First-principles data

Calculations on a freestanding Hf0.5Zr0.5O2 membrane with (100) faces and 6 cation layers, derived from the polar oIII polymorph (Pca2_1) (both faces modified, each with 1 × (2 Cl replacing one O) per 26 Å² cell, Hf and Zr occupying alternate planes, polar along c) with r2SCAN+rVV10 (remark: not checked against measurements) yield a vacuum level at the polarization's positive face minus that at its negative face of -0.55 eV.